DFT results

ScSr2VO6 [No. 123] / DFT-PBE / cell length a: 4.014 Å / c-axis lattice parameter: 7.915 Å / theoretical density: 4.780 g cm⁻³ / ⟨dNN⟩: 2.098 Å
Ga3AlP3As [No. 38], -1.2% uniaxial strain along [100] / DFT-PBE / cell length a: 3.888 Å / b-axis length: 7.872 Å / c-axis lattice parameter: 11.18 Å / theoretical density: 3.922 g cm⁻³ / ⟨dNN⟩: 2.389 Å / shortest P–X distance (X in the first shell): 2.374 Å
Hg4As [No. 166] / DFT-PBEsol / cell length a: 3.059 Å / c-axis lattice parameter: 41.25 Å / theoretical density: 13.07 g cm⁻³ / ⟨dNN⟩: 3.059 Å
InGaAlN3 [No. 156], -1.2% uniaxial strain along [0001] / DFT-PBEsol / cell length a: 3.268 Å / c-axis lattice parameter: 7.985 Å / theoretical density: 5.702 g cm⁻³ / ⟨dNN⟩: 1.941 Å / shortest Ga–X distance (X in the first shell): 1.941 Å / maximum distance from Ga to its first-shell neighbors: 1.984 Å